Q: What does harmonic transition-state theory on optB88-vdW//rev-vdW-DF2 give for the reaction Ir(EtCp)(cod)* → Ir(cod)* + (EtCp)* on Ir(211) (cod: 1,5-cyclooctadiene) (remark: the same calculation in rev-vdW-DF2 missed its lab check on barriers; an adsorbate's ring lies on the surface, and has nearly left its metal)?
A: The log10 of the forward rate coefficient in s⁻¹ at 200 °C is 8.2, the log10 of the forward rate coefficient in s⁻¹ at 300 °C is 9.2 and the log10 of the forward rate coefficient in s⁻¹ at 400 °C is 9.9.

Task: estimate the harmonic transition-state theory on rev-vdW-DF2 result for the elementary step CH3OH* → CH3O* + H* on CH2CHCH2-covered Mo(321) with 2.7 preadsorbed CH2CHCH2 per nm² (1.11 nm² cell) (remark: this method missed its lab check on clean surfaces' barriers).
Answer: log10 of the forward rate coefficient in s⁻¹ at 200 °C 12.8, log10 of the forward rate coefficient in s⁻¹ at 300 °C 12.9 and log10 of the forward rate coefficient in s⁻¹ at 400 °C 12.9